Within HSE06, CuMnReTa4W (Pmm2, orthorhombic) is found to have an enthalpy of formation of -0.01 eV atom⁻¹.

Within PBEsol, Al3InLa4O12 (P-1, triclinic) is found to have an enthalpy of formation of -3.20 eV atom⁻¹.

Within vdW-DF2, CoFe2Pt3 (Cmmm, orthorhombic) (remark: doubtful: it includes the strain energy of another functional's geometry) is found to have an enthalpy of formation of -0.08 eV atom⁻¹.

AlCo3NiTa (R3m, rhombohedral) was studied in r2SCAN (remark: doubtful: it includes the strain energy of another functional's geometry), where its enthalpy of formation equals -0.20 eV atom⁻¹.

C2HfN2Ti3 (Pmmm, orthorhombic) was studied in LDA (remark: doubtful: it includes the strain energy of another functional's geometry), where its enthalpy of formation equals -1.55 eV atom⁻¹.

Ge5Pb2Sn7 (Cm, monoclinic) was studied in PET-MAD-S 1.6 (machine-learned potential), where its enthalpy of formation equals 0.08 eV atom⁻¹.

Within LDA, Cr4SiV3 (Pmmm, orthorhombic) (remark: doubtful: it includes the strain energy of another functional's geometry) is found to have an enthalpy of formation of -0.15 eV atom⁻¹.

Within r2SCAN, CNb2Se2 (R-3m, rhombohedral) (started as R-3m) (remark: doubtful: it includes the strain energy of another functional's geometry) is found to have an enthalpy of formation of -0.93 eV atom⁻¹.